First-principles data

O-vacancy defect in low-density a-InGaZnO4 (4.75 g cm⁻³) / HSE06 hybrid DFT (remark: a learned potential made the glass; not checked against measurements) / standard deviation across samples of the long-range diffusion barrier starting from the lowest-energy site, charge +2 0.13 eV